Computed values

When NiAs-type PtPb(10-10) surface (thickness t = 7.5 Å) is calculated with GGA-PBEsol, the workfunction is 4.05 eV.
When YPb3(111) surface [Pm-3m, no. 221] (thickness t = 14.1 Å) is calculated with DFT-LDA, the near-Fermi-level density of states (DOS, window half-width ≈ 0.2 eV) is 0.641 states/eV per atom.
Experimentally, bulk NbO2 (I41/a) has a band gap of 0.88 eV. When a 2D sheet of NbO2 [P63/mmc, no. 194] (4-layer slab) is calculated with PBE+D3(BJ), the computed electronic band gap is 0.00 eV.
We ran GGA-PBEsol on the (11-20) surface of ZnGeN2 [R3m] (8.0 Å film) and found that its VBM depth below vacuum is 5.49 eV.
We ran GGA-PBE on a neutral vacancy on the Si sublattice in GeSiO4 [P21, no. 4] (24-atom cell, μi = μi(pure element)) (remark: doubtful: it includes the strain energy of another functional's geometry) and found that its E_form is 14.88 eV.
When YCuZn2 [Fm-3m, no. 225] is calculated with GGA-PBEsol, the mean atomic volume is 16.5 Å^3/atom.
When the (100) surface of tetragonal LaOCl [P4/nmm] (8.1 Å film) is calculated with GGA-PBE, the VBM depth below vacuum is 5.56 eV.
When a neutral Te-on-Pb antisite in PbCdTe2 [R-3m] (28-atom cell) is calculated with GGA-PBEsol, the near-Fermi-level density of states (DOS, window half-width ≈ 0.4 eV) is 0.277 states/eV per atom.
We ran DFT-LDA on a neutral vacancy on the O sublattice (site 8 of 8) in MgZnO2 [Cm, no. 8] (32-atom cell, μi = μi(pure element)) (remark: doubtful: it includes the strain energy of another functional's geometry) and found that its E_form is 4.86 eV.
When TaSbNbAsO10 [Amm2, no. 38] is calculated with GGA-PBE, the mean interatomic distance between antimony and its 5 nearest neighbouring atoms is 1.954 Å.
When SiGe3 [P-4m2, no. 115] is calculated with GGA-PBE, the mean atomic volume is 23.0 Å^3/atom.
We ran PET-MAD-S 1.6 (machine-learned potential) on a P substitutional on C in Sn3SiC4 [P-43m, no. 215] (1 out of 16) and found that its substitution energy is -0.59 eV.